According to PW6B95-D3(BJ)//ωB97X-D3(BJ), the reactant-side complex (gas-phase ligand exchange, Ta(CH<sub>3</sub>)Cl<sub>4</sub> + Al(CH<sub>3</sub>)<sub>3</sub> → Ta(CH<sub>3</sub>)<sub>2</sub>Cl<sub>3</sub> + Al(CH<sub>3</sub>)<sub>2</sub>Cl) (singlet) (remark: not checked against measurements) has a ΔH_298 with respect to the isolated reactants of -30.6 kJ mol⁻¹.